Ga₃PAs₂ (space group Cc) | MACE-MPA-0 (machine-learned potential) | formation energy: -0.38 eV atom⁻¹
Ti₂N₂O (space group Cmc2₁) | PBEsol | formation energy: -1.87 eV atom⁻¹
AsGaSe₂Te (space group R3m) | PET-MAD-S 1.6 (machine-learned potential) (remark: doubtful: it includes the strain energy of another functional's geometry) | formation energy: -0.18 eV atom⁻¹
Mn₂BiScO₆ (space group R3) | PBE (remark: doubtful: it includes the strain energy of another functional's geometry) | formation energy: -2.00 eV atom⁻¹
Gd2O3 (space group Ia-3) | r²SCAN | formation energy: -3.72 eV atom⁻¹; vs experiment: formation enthalpy -3.7718 eV/atom (298.15 K)
MgSiS₃, ultrathin sheet | PBE (remark: doubtful: it includes the strain energy of another functional's geometry) | formation energy: -0.57 eV atom⁻¹
CdGeP₂ (space group R3m) | PET-MAD-S 1.6 (machine-learned potential) | formation energy: -0.02 eV atom⁻¹; vs experiment: CdGeP2 (I-42d): formation enthalpy -97.2 kJ/mol
Sn₂SbVO₆ (space group Pmm2) | PBEsol | formation energy: -1.57 eV atom⁻¹
Ag2CdSiSe4 (space group Ama2) | PBEsol | formation energy: -0.32 eV atom⁻¹
BP (space group Fmm2) | LDA | formation energy: 0.04 eV atom⁻¹; vs experiment: BP (cubic, F-43m): formation enthalpy -29 kcal/mol (295 K, from violet phosphorus)
B2 KCl (space group Pm-3m) | PET-OMAD-S (machine-learned potential) | formation energy: -1.93 eV atom⁻¹; vs experiment: KCl (Fm-3m): formation enthalpy -436.5 kJ/mol (298 K)
HfSi₅C₅Sn (space group P3m1) | PET-OMat-S (machine-learned potential) (remark: doubtful: it includes the strain energy of another functional's geometry) | formation energy: -0.08 eV atom⁻¹
BiAgSe₂ (space group I4₁/amd) | PBE (remark: doubtful: it includes the strain energy of another functional's geometry) | formation energy: -0.20 eV atom⁻¹; vs experiment: BiAgSe2 (P-3m1): formation enthalpy -94.1 kJ/mol, or -0.244 eV/atom (298 K, EMF)
Co₄Mn₄CN (space group P4/mmm) | PBEsol | formation energy: 0.00 eV atom⁻¹
InS (space group I4/mcm) | PBE | formation energy: -0.44 eV atom⁻¹; vs experiment: InS (Pnnm): formation enthalpy -33 kcal/mol (298 K)
ordered Hg₀.₂₅Zn₀.₇₅Se (space group Cm) | PBEsol | formation energy: -0.54 eV atom⁻¹
cubic PbRbI₃ (space group Pm-3m) | PET-OMat-S (machine-learned potential) | formation energy: -1.07 eV atom⁻¹
Nb₃RuO₈ (space group Immm) | SCAN (remark: doubtful: it includes the strain energy of another functional's geometry) | formation energy: -2.55 eV atom⁻¹
In3GaSe4 (space group P3m1) | LDA (remark: doubtful: it includes the strain energy of another functional's geometry) | formation energy: -0.49 eV atom⁻¹
ordered Ta₀.₂Nb₀.₈P (space group C2/m) | PBEsol | formation energy: -0.67 eV atom⁻¹
Ag2PdSn (space group P3m1) | PET-OMat-S (machine-learned potential) | formation energy: -0.06 eV atom⁻¹
ordered PbSe₀.₂₅Te₀.₇₅ (space group C2/m) | PET-OMAD-S (machine-learned potential) | formation energy: -0.41 eV atom⁻¹
Co3Pd (space group Imm2), spins ferromagnetic | PBEsol (remark: doubtful: it includes the strain energy of another functional's geometry) | formation energy: 0.10 eV atom⁻¹
SrMgHfTiO6 (space group Pmm2) | PBEsol | formation energy: -3.14 eV atom⁻¹